DFT results

HSE06 gives CaFe2HfO6 (R3) (remark: not the ground state) a maximum phonon frequency at Γ (simulation cell) of 682.8 cm-1 and a maximum local spin moment of 4.159 Bohr magnetons.
PET-OMAD-S (machine-learned potential) predicts that hexagonal NbSe (P-6m2, no. 187) has a maximum phonon frequency at Γ (simulation cell) of 259.6 cm-1.
r2SCAN predicts that orthorhombic ordered K0.25Rb0.75F2 (Immm, no. 71) has a maximum phonon frequency at Γ (simulation cell) of 419.8 cm-1.
r2SCAN predicts that tetragonal RbCdF2Br (P4mm, no. 99) has a maximum phonon frequency at Γ (simulation cell) of 417.6 cm-1.
r2SCAN gives rhombohedral CsK2LaI6 (R3, no. 146) a maximum phonon frequency at Γ (simulation cell) of 132.8 cm-1.
MACE-MPA-0 (machine-learned potential) gives monoclinic Mg2Au2Al (C2/m, no. 12) a maximum phonon frequency at Γ (simulation cell) of 340.0 cm-1.
HSE06 predicts that tetragonal Ta2Nb2NiPd (P4mm, no. 99) (remark: doubtful: the k-mesh, or the interpolation on it, may be too coarse) has a maximum phonon frequency at Γ (simulation cell) of 257.4 cm-1.
r2SCAN predicts that monoclinic NaICl2 (C2/c, no. 15) has a maximum phonon frequency at Γ (simulation cell) of 263.0 cm-1.
rVV10 gives rhombohedral TiSHBr (R3m, no. 160) a maximum phonon frequency at Γ (simulation cell) of 1163 cm-1.
EAM (force field) predicts that W3Co (Pm-3n) has a maximum phonon frequency at Γ (simulation cell) of 304.6 cm-1.
PET-MAD-S 1.6+D3(BJ) (machine-learned potential) predicts that monoclinic Bi2AsP5S12 (Pm, no. 6) has a maximum phonon frequency at Γ (simulation cell) of 504.4 cm-1.
PET-MAD-S 1.6 (machine-learned potential) predicts that triclinic AgZnAlSe3 (P1, no. 1) has a maximum phonon frequency at Γ (simulation cell) of 378.8 cm-1.